Calculated properties

Crystal & Symmetry & Case & Method & Remark & Result \\
\hline
ZrN & Fm-3m & free-standing 1.03 nm diameter [100] nanowire, 32 atoms per repeat, as Zr16N16 & r2SCAN & this method missed its lab check on elements' work functions & electron work function 2.17 eV \\
monoclinic (P21/c) HfO2 with Gd on 6.25% of the cation sites and compensating vacancies on 1.56% of the O sites & - & clamped to the polar phase's (111) plane at 0% biaxial strain, in its own lowest orientation, one quasi-random Hf30Gd2O63 cell & r2SCAN & not checked against measurements; the monoclinic phase is strongly distorted & energy relative to the polar o-phase (Pca2_1) film 22.1 meV per formula unit \\